DFT results

Compound; System; Theory; Remark; Result
bare cubic TaN(100), distorted; "surface Ta atom (bonded to 5 N, and to I of the adsorbate; 0.6 Å below the adsorbate-free surface's top heavy atom; one of 2 alike) beside intact adsorbed SiH2I2, coverage 0.65 per nm²"; r2SCAN on r2SCAN+rVV10 geometries; "the thin slab distorts; the surface is metastable, as it has a lower form; at best metastable, as a reacted form is lower"; "ground-state QTAIM charge of Ta 1.71 e; Bader charge on Ta in the core-hole state, including the charge of the hole 1.19 e; range of initial-state Ta 4f7/2 core-level shifts among like atoms (max − min) 0.10 eV"
TaN(001)/a-SiO2/TaN(001) (+4.0 O/nm²); "Ta atom (bonded to 2 O at 1.93 to 2.30 Å and 4 N at 2.13 to 2.31 Å; bonded to the added O; in the electrode's outer plane) at O on N's site (in the electrode's outer plane) in a stack"; DFT-r2SCAN; one small model of the interface; ground-state QTAIM charge of Ta 2.35 e
bare Ta(110) surface; "surface Ta atom (bonded to 10 Ta, and to 3 C of the adsorbate; 0.1 Å below the adsorbate-free surface's top heavy atom) beside reacted hexafluorobutadiene (split into 4 × F (on Ta) and C4F2 (on Ta)), adsorption density 0.81 nm⁻²"; r2SCAN on r2SCAN+rVV10 geometries; other products may be lower; "ground-state QTAIM charge of Ta 0.48 e; Bader charge on Ta in the core-hole state, including the charge of the hole -0.23 e"
α-cristobalite SiO2(101) with 4.9 F per nm²; Ta atom (bonded to 5 Cl, and to F of the surface) of intact adsorbed TaCl5, coverage 0.61 per nm²; r2SCAN on r2SCAN+rVV10 geometries; -; "ground-state QTAIM charge of Ta 2.51 e; Bader charge on Ta in the core-hole state, including the charge of the hole 2.23 e; adsorbate's uptake of Bader electrons in response to core ionisation (overstates the charge transfer) 0.07"
bare Ge(100) slab with p(2×2) dimer buckling; "Ta atom (in C8H24N4Ta; bonded to 4 N, and to Ge of the surface) of reacted Ta(NMe2)5 (split into C8H24N4Ta (on Ge) and C2H6N (on Ge)), adsorption density 0.78 nm⁻²"; r2SCAN on r2SCAN+rVV10 geometries; other products may be lower; ground-state QTAIM charge of Ta 2.35 e
an extra Ta atom in organosilicate glass (SiCOH) with two methyl groups to three Si; charge +2, mean over cells' lowest sites; DFT-r2SCAN; the glass is a bond-switching model; "QTAIM charge of Ta 2.22 e; total spin moment M_tot 1 Bohr magnetons"
excess Ta atom in non-crystalline ZrB2; initially placed in the largest voids and relaxed, averaged over sites; DFT-r2SCAN; a learned potential made the glass; "Bader charge of Ta at the saddle point of the lowest-barrier hop 0.66 e; atoms-in-molecules (AIM) volume of Ta at the saddle of the easiest diffusion jump 16.1 Å3; atomic magnetic moment of Ta at the saddle of the minimum-barrier hop 0 Bohr magnetons; closest-atom distance from Ta at the transition state of the lowest-barrier diffusion hop 2.19 angstrom"